Computed values

ZrBrCl, substitutional selenium impurity at the chlorine site in a sheet, 25% Se doping by DFT (LDA) (remark: doubtful) -> WF 4.9 eV
Zr$_2$Ta$_2$NbFe in C2/m by BEEF-vdW -> density of states N(E) averaged over approximately E$_F$ ± 0.4 eV 0.920 states/eV per atom, ΔH$_{mix}$ relative to Zr$_2$Nb$_3$Fe (R-3m) and Zr$_2$Ta$_3$Fe (R-3m) 0.453 meV per atom